formula & space group & case & method & result \\
\hline
MgTeO4 & P2/c & - & QSGW with the vertex & vertex-corrected QSGW band gap 5.43 eV; vertex-corrected QSGW direct band gap 5.53 eV \\
Pb2ZrS4 & Pbam & - & r²SCAN+rVV10 & heat of formation -1.14 eV atom⁻¹ \\
Ti3GeO8 & P2/m & (201) surface & r2SCAN meta-GGA & IP 7.82 eV \\
monoclinic Ca2 P2 Se6 & P2₁/c & - & r²SCAN+rVV10 & heat of formation -1.06 eV atom⁻¹ \\
monoclinic Al1 Ca2 Pt2 & C2/c & - & r2SCAN meta-GGA & calculated energy gap 0.00 eV \\
Sr8Ga16S31 & P1 & (001) surface & r2SCAN meta-GGA & specific surface energy 0.52 J/m^2 \\
monoclinic Sb1 Se3 Y1 & P2₁/m & - & HSE06 hybrid DFT & calculated energy gap 1.33 eV \\
LiCeZnAs2 & P3m1 & - & r²SCAN+rVV10 & density ρ 5.62 g cm⁻³; decomposition energy ΔEd (compound minus competing phases) 17 meV atom⁻¹; E_coh 3.79 eV atom⁻¹ \\
rhombohedral Ba2 F1 N1 & R3̄m & - & HSE06 hybrid DFT & calculated energy gap 1.86 eV \\
orthorhombic Ge2 Pt3 & Pnma & - & r2SCAN meta-GGA & calculated energy gap 0.00 eV \\
rhombohedral F2 O12 Sr3 Ta4(112̄3) surface & R3̄m & - & r2SCAN meta-GGA & specific surface energy 1.18 J/m^2 \\
orthorhombic N4 Si1 Sn1 Zn2 & Pmn2₁ & substitutional aluminum impurity at the tin site (Al_{Sn}) & the study of a defect (r²SCAN, against HSE06's band edges) & defect formation energy E_f (EF at midgap, most favorable chemical potentials) 0.84 eV \\